Calculated properties

1. In2Ga2AsP3 in R3m: PET-OMat-S (machine-learned potential) frequency of the highest optical mode at Γ in the computed cell 436.1 cm-1, mixing enthalpy with respect to R-3m InGaP2 and R-3m InGaAs2 3.226 meV per atom